Computed values

Q: What does r²SCAN give for Cr1 Ir1 (#123) (on the lattice of VIr)?
A: The density of states within about 0.2 eV of the Fermi energy is 0.936 states/eV per atom, the average vF is 5.024 10⁵ m/s, the DOS spin polarization near EF is 34.46 %, the elastic tensor component C12 is -0.22 GPa, the elastic tensor component C13 is 168.2 GPa and the elastic tensor component C33 is 364.8 GPa.